DFT results

compound & symmetry & theory & result \\
\hline
Sc2AuGe3 & P3m1 & r2SCAN & density of states N(E) averaged over approximately E_F ± 0.2 eV 0.466 states/eV per atom \\
NaAu3ZrSe2S2 & Cmm2 & PET-MAD-S 1.6+D3(BJ) (machine-learned potential) & volume 24.6 Å³/atom \\